DFT results

Fe on Si's site in α-quartz SiO2 (P3221) (charge 0, spin 2, about C2 symmetry, nucleus: O with 2 Si at 1.61 to 1.62 Å, 3.51 Å from the atom with the most spin, mean of 2 alike) was studied in r2SCAN on HSE06 geometries, where its nuclear quadrupole coupling constant of ¹⁷O equals -5.25 MHz and its site spin magnetisation (Voronoi-cell integration) equals 0.002 electrons.